Computed values

gaseous tetrakis(tert-butoxo)zirconium (Zr(OtBu)4), C atom (bonded to O and 3 C; one of 4 alike), isolated, in vacuum; RPBE ΔSCF on r2SCAN+rVV10 geometries (remark: its lab check passed, but lacked some of these elements); C 1s ionization potential (IP, relative to vacuum, aligned to one experimental line): 291.60 eV; carbon 1s core-electron binding energy shift (ΔCEBE) from C bonded to 4 H in gaseous CH4: 0.76 eV
(101) face of alpha-cristobalite SiO2 carrying 4.9 hydroxyls per square nanometre as single silanols, C atom (in C6H14NSi; bonded to 2 H, N and C; one of 2 alike) of the adsorbed product of the step O-H* + SiMe3(NC4H8) → O-SiMe2(NC4H8)* + CH4, 0.61 nm⁻² coverage; HSE06 ΔSCF on r2SCAN+rVV10 geometries (remark: its lab check passed, but had no case like this; the product may have lower forms); C 1s core-electron binding energy (CEBE) from the adsorbate-free substrate's vacuum level on a scale anchored to one measured line: 291.14 eV
amorphous Al2O3 surface with OH at an areal density of 7.2 nm⁻², C atom (bonded to 3 H and C) of intact adsorbed HNEtMe, 0.90 nm⁻² coverage; r2SCAN ΔSCF on r2SCAN+rVV10 geometries (remark: one small patch, and a learned potential made the glass; the surface is metastable, as it has a lower form); C 1s core-electron binding energy (CEBE) from the adsorbate-free substrate's vacuum level on a scale anchored to one measured line: 290.62 eV
clean Ru(0001) surface, C atom (in C2H5; bonded to 2 H and C, and to 3 Ru of the surface) of reacted GaEt3 (split into C2H5Ga (on Ru) and 2 × C2H5 (on Ru)), 0.99 nm⁻² coverage; r2SCAN ΔSCF on r2SCAN+rVV10 geometries (remark: its lab check passed, but had no case like this; other products may be lower); C 1s BE (vs. E_F, one-point calibration to experiment): 284.46 eV
Mo(110), with half a layer of O in threefold hollows (2×1), C atom (in C11H13Hf; bonded to 3 H and Hf) of reacted HfCp2Me2 (split into C11H13Hf (on O) and CH3 (on Mo)), coverage 0.89 per nm²; RPBE ΔSCF on r2SCAN+rVV10 geometries (remark: its lab check passed, but had no case like this; other products may be lower); C 1s BE (vs. E_F, one-point calibration to experiment): 282.78 eV
clean Si(100)-p(2×2) with buckled dimers, C atom (in C4H10Ga; bonded to 3 H and C; one of 2 alike) of reacted GaEt3 (split into C4H10Ga (on Si) and C2H5 (on Si)), 0.85 nm⁻² coverage; PBEsol ΔSCF on r2SCAN+rVV10 geometries (remark: its lab check passed, but had no case like this; other products may be lower); C 1s core-electron binding energy (CEBE) from the adsorbate-free substrate's vacuum level on a scale anchored to one measured line: 289.47 eV
clean Ir(111) surface, C atom (in CO; bonded to O, and to Ir of the surface; one of 2 alike) of reacted Mo(CO)6 (split into C4MoO4 (on Ir) and 2 × CO (on Ir)), 0.98 nm⁻² coverage; r2SCAN ΔSCF on r2SCAN+rVV10 geometries (remark: its lab check passed, but had no case like this; other products may be lower); C 1s BE (vs. E_F, one-point calibration to experiment): 286.11 eV
clean Cu(111) surface, C atom (in C5H5; bonded to H and 2 C) of the adsorbed product of the step RuCp2 → Ru(C5H5)* + C5H5*, 1.14 nm⁻² coverage; r2SCAN ΔSCF on r2SCAN+rVV10 geometries (remark: its lab check passed, but had no case like this; the product may have lower forms); C 1s BE (vs. E_F, one-point calibration to experiment): 284.24 eV
clean (-111)-oriented monoclinic HfO2 surface, C atom (bonded to 3 H and C) of intact adsorbed acetic acid, 0.76 nm⁻² coverage; HSE06 ΔSCF on r2SCAN+rVV10 geometries (remark: its lab check passed, but had no case like this; at best metastable, as a reacted form is lower); C 1s core-electron binding energy (CEBE) from the adsorbate-free substrate's vacuum level on a scale anchored to one measured line: 290.11 eV
gaseous tetraethoxygermane (Ge(OEt)4), C atom (bonded to 2 H, O and C; one of 4 alike), isolated molecule; RPBE ΔSCF on r2SCAN+rVV10 geometries; C 1s ionization potential (IP, relative to vacuum, aligned to one experimental line): 291.79 eV; carbon 1s core-electron binding energy shift (ΔCEBE) from C bonded to 4 H in gaseous CH4: 0.95 eV
bare (110) face of RuAl, C atom (bonded to 2 C and 2 Co) of intact adsorbed dicobalt hexacarbonyl tert-butylacetylene, 1.00 nm⁻² coverage; RPBE ΔSCF on r2SCAN+rVV10 geometries (remark: its lab check passed, but had no case like this; at best metastable, as a reacted form is lower); C 1s BE (vs. E_F, one-point calibration to experiment): 283.74 eV
NH2/NH-terminated β-Si3N4(0001) with 6.0 NH2 nm⁻² and 6.0 NH nm⁻², C atom (in C8H10O2Ru; bonded to 3 C and Ru; one of 2 alike) of the adsorbed product of the step Ru(dmbd)(CO)3 → Ru(dmbd)(CO)2* + CO (dmbd = 2,3-dimethylbutadiene), 0.67 nm⁻² coverage; r2SCAN ΔSCF on r2SCAN+rVV10 geometries (remark: its lab check passed, but had no case like this; the product may have lower forms); C 1s core-electron binding energy (CEBE) from the adsorbate-free substrate's vacuum level on a scale anchored to one measured line: 288.98 eV